Simulation summary

Formula, Case, Functional, Remark, Result
the reaction CH2C(C)CH* → CH2C(C)C* + H* on Ru(10-15), -, harmonic transition-state theory on rev-vdW-DF2, this method missed its lab check on barriers, "log10 of the forward rate constant in s⁻¹ at 200 °C 9.0; log10 of the forward rate constant in s⁻¹ at 300 °C 9.8; log10 of the forward rate constant in s⁻¹ at 400 °C 10.3; log10 of the reverse rate constant in s⁻¹ at 300 °C, per site at unit coverages 7.4"
the reaction Mo(CH2CHCH2)Cp(CO)2* → Mo(cyclo[CCHCHCHCH])(CH2CHCH2)(CO)2* + H* on Mo(110) precovered with 1.7 (Cp) per nm², 1.75 nm² cell, harmonic transition-state theory on RPBE//rev-vdW-DF2, "an adsorbed state may be short-lived; may be too fast, as any rise to the separated fragments isn't counted", log10 of the forward rate constant in s⁻¹ at 200 °C -4.1; log10 of the forward rate constant in s⁻¹ at 300 °C -1.2; log10 of the forward rate constant in s⁻¹ at 400 °C 0.9
the reaction IrH(PF3)4* → IrH(PF3)3* + PF3* on Ir(111), -, harmonic transition-state theory on RPBE//rev-vdW-DF2, "no saddle, as the path falls straight to the products; further bonds break past the saddle; the reactant is unbound in this method, so this means little", log10 of the forward rate constant in s⁻¹ at 200 °C 0.9; log10 of the forward rate constant in s⁻¹ at 300 °C 2.7; log10 of the forward rate constant in s⁻¹ at 400 °C 4.1
reaction Rh(acac)(CO)2* → Rh(CO)2* + acac* on Rh(111) precovered with 5.1 O per nm², "1.57 nm² cell, acac: acetylacetonate", harmonic transition-state theory on RPBE//rev-vdW-DF2, "the barrier may be too high, as the path starts above the reactants' lowest state; may be too fast, as any rise to the separated fragments isn't counted; the reactant is unbound in this method, so this means little", log10 of the forward rate constant in s⁻¹ at 200 °C 0.7; log10 of the forward rate constant in s⁻¹ at 300 °C 3.1; log10 of the forward rate constant in s⁻¹ at 400 °C 4.8
surface reaction C₂H₆* → C₂H₅* + H* on the Si-terminated IrSi(011) surface (axes b < a < c), -, harmonic transition-state theory on r²SCAN+rVV10//rev-vdW-DF2, the same calculation in rev-vdW-DF2 missed its lab check on barriers, "log10 of the forward rate constant in s⁻¹ at 200 °C 3.4; log10 of the forward rate constant in s⁻¹ at 300 °C 4.8; log10 of the forward rate constant in s⁻¹ at 400 °C 5.7; log10 of the reverse rate constant in s⁻¹ at 300 °C, per site at unit coverages -0.4; base-10 logarithm of the reactive sticking coefficient at 300 °C -6.7"
"cleavage of iodine from surface-bound SiCl₂I, with SiCl₂ and I both staying adsorbed, on C54-TiSi₂(111) terminated by silicon", -, harmonic transition-state theory on optB88-vdW//rev-vdW-DF2, the same calculation in rev-vdW-DF2 missed its lab check on barriers, "log10 of the forward rate constant in s⁻¹ at 200 °C 11.6; log10 of the forward rate constant in s⁻¹ at 300 °C 11.7; log10 of the forward rate constant in s⁻¹ at 400 °C 11.8; log10 of the reverse rate constant in s⁻¹ at 300 °C, per site at unit coverages 10.2"
surface reaction Al(CH₃CH(CH₂)CH₃)2F(ads) → Al(CH₃CH(CH₂)CH₃)F(ads) + CH₃CH(CH₂)CH₃(ads) on γ-TiAl(110) with Al termination, -, harmonic transition-state theory on optB88-vdW//rev-vdW-DF2, the same calculation in rev-vdW-DF2 missed its lab check on barriers, "log10 of the forward rate constant in s⁻¹ at 200 °C 11.4; log10 of the forward rate constant in s⁻¹ at 300 °C 11.6; log10 of the forward rate constant in s⁻¹ at 400 °C 11.8; log10 of the reverse rate constant in s⁻¹ at 300 °C, per site at unit coverages 10.7; base-10 logarithm of the reactive sticking coefficient at 300 °C 0.0"